Computed values

Within r²SCAN+rVV10, ordered ZnTe0.5S0.5 in R3m is found to have a lattice thermal conductivity along a at 300 K by the Boltzmann equation in r2SCAN of 10.82 W/(m K), a lattice thermal conductivity along b at 300 K by the Boltzmann equation in r2SCAN of 10.82 W/(m K), a lattice thermal conductivity along c at 300 K by the Boltzmann equation in r2SCAN of 9.54 W/(m K), a free path beyond which half of the heat is carried at 300 K by the Boltzmann equation in r2SCAN of 99.6 nm, a mean lattice thermal conductivity with one isotope of each element at 300 K by the Boltzmann equation in r2SCAN of 10.84 W/(m K) and a share of the heat-carrying phonons' scattering that is by four-phonon collisions at 300 K by the Boltzmann equation in r2SCAN of 16.0 %. Within r²SCAN+rVV10, Rb2Nb3Cl9 in C2/m is found to have a density of 3.49 g/cm³, an energy above competing phases of -25 meV/atom and a cohesive energy of 4.25 eV/atom. FeCo in R-3m was studied in r2SCAN meta-GGA, where its largest atomic moment equals 2.99 μB, its magnetisation equals 2.38 T, its size of the spin polarisation at Fermi level equals 57 % and its lead of parallel spins over the best other order equals 225 meV per magnetic atom. Experimentally, FeCo (Pm-3m) has an ordered moment of 2.9 μB (for Fe, ordered alloy, neutron diffraction and magnetometer). Experimentally, FeCo (phase not stated) has a saturation magnetisation of 2.45 T (293 K, Permendur, nominal 50% Co 50% Fe). Within Boltzmann equation in the hybrid HSE06, CaCd7O8 in P-6m2 (temperature: 300) is found to have a mean lattice thermal conductivity at 300 K by the Boltzmann equation in HSE06 of 11.67 W/(m K), a lattice thermal conductivity in its worst direction at 300 K by the Boltzmann equation in HSE06 of 9.04 W/(m K), a ratio of the best direction's lattice thermal conductivity to the worst's at 300 K by the Boltzmann equation in HSE06 of 1.87 and a mean width of the phonons, as a share of their frequency, at 300 K by the Boltzmann equation in HSE06 of 3.39 %.